Calculated properties

When BiSc₃B₄O₁₂ (R3) is calculated with hybrid DFT (HSE06), the calculated VBM–CBM gap is 5.37 eV.